Hf<sub>4</sub>GaO<sub>8</sub> (space group F-43m, No. 216), -1.5% biaxial strain parallel to (001), zero out-of-plane strain
functional: r2SCAN+SOC
density of states within about 0.4 eV of the Fermi level: 0.219 states/eV per atom
energy relative to the unstrained cell: 5.423 meV/atom
mean in-plane stress, positive in tension: -3.953 GPa

TiCu<sub>3</sub>Al<sub>8</sub> (space group C222, No. 21)
functional: r²SCAN
density of states within about 0.4 eV of the Fermi level: 0.372 states/eV per atom

W2Sn3SSe9 (space group P3m1)
functional: rev-vdW-DF2
density of states within about 0.4 eV of the Fermi level: 0.317 states/eV per atom

C<sub>6</sub>H<sub>8</sub>As<sub>2</sub>O<sub>4</sub> (space group P2<sub>1</sub>/c, No. 14)
functional: r2SCAN+D4
density of states within about 0.4 eV of the Fermi level: 0.035 states/eV per atom

InB<sub>5</sub>N<sub>4</sub>P<sub>2</sub> (space group P-6m2, No. 187)
functional: rVV10
density of states within about 0.4 eV of the Fermi level: 0.155 states/eV per atom

IrGa<sub>4</sub>Al (space group I4/mcm, No. 140)
functional: LDA
remark: doubtful: the result may owe much to the strain of another method's geometry
density of states within about 0.4 eV of the Fermi level: 0.355 states/eV per atom

Hf<sub>3</sub>Ta<sub>2</sub>WN<sub>6</sub> (space group P3m1, No. 156), uniaxial [11-20] strain of +3%
functional: rSCAN
density of states within about 0.4 eV of the Fermi level: 0.327 states/eV per atom

Sr3Fe2O4I2 (space group I4/mmm)
functional: SCAN+rVV10
density of states within about 0.4 eV of the Fermi level: 0.255 states/eV per atom
spin polarisation near the Fermi level: -74.34 %
largest spin moment on one atom: 3.571 μB

UGe<sub>3</sub> (space group Pm-3m, No. 221)
functional: GGA-PBEsol
density of states within about 0.4 eV of the Fermi level: 1.112 states/eV per atom
highest zone-centre vibration of the computed cell: 209.2 cm⁻¹

ScTiPbN (space group P-3m1, No. 164), 17% unlike-species pairs, P-3m1 ordering
functional: r2SCAN+SOC
density of states within about 0.4 eV of the Fermi level: 0.501 states/eV per atom
energy relative to the P-3m1 order with 0% unlike pairs: 7.318 meV/atom

Sn<sub>2</sub>Si<sub>4</sub>C<sub>5</sub>Ge (space group Pmm2, No. 25)
functional: HSE
density of states within about 0.4 eV of the Fermi level: 0.041 states/eV per atom

Au<sub>2</sub>CdGeTe<sub>4</sub> (space group Fmm2, No. 42)
functional: GGA-PBEsol
density of states within about 0.4 eV of the Fermi level: 0.212 states/eV per atom

MnPbSb<sub>2</sub>O<sub>8</sub> (space group Cmmm, No. 65)
functional: r²SCAN
density of states within about 0.4 eV of the Fermi level: 0.142 states/eV per atom
spin polarisation near the Fermi level: 13.19 %
shear modulus (Hill average): 65.44 GPa
Young's modulus (Hill average): 170.9 GPa
largest spin moment on one atom: 3.406 μB
Poisson's ratio (Hill average): 0.306

Y5Te7 (space group C2/m)
functional: GGA-PBEsol
density of states within about 0.4 eV of the Fermi level: 0.287 states/eV per atom

Ta<sub>4</sub>Te<sub>7</sub>S (space group Pm, No. 6), +4.5% biaxial strain parallel to (001), zero out-of-plane strain
functional: rev-vdW-DF2
density of states within about 0.4 eV of the Fermi level: 0.594 states/eV per atom
energy relative to the unstrained cell: 44.25 meV/atom
mean in-plane stress, positive in tension: 5.587 GPa

Ag<sub>2</sub>Zn<sub>2</sub>F<sub>7</sub> (space group C2/m, No. 12)
functional: r²SCAN
remark: doubtful: the average over energy may be far from the value at the Fermi level itself, and can even change the other way
density of states within about 0.4 eV of the Fermi level: 0.375 states/eV per atom